{"compound": "WAu", "space_group": "Pm-3m", "method": "EAM (force field)", "mixing energy relative to Au and W in the Im-3m structure [meV per atom]": 669.9}